## diamond cubic Si [Fd-3m, No. 227], Co_i-B_Si, charge 0, spin 1, about C3v symmetry, nucleus: Si with 4 Si at 2.36 to 2.41 Å and 1 Co at 2.44 Å, 2.44 Å from the atom with the most spin, mean of 3 alike
DD-PBE0 on HSE06 geometries results
atomic spin population (Voronoi partitioning): 0.043 electrons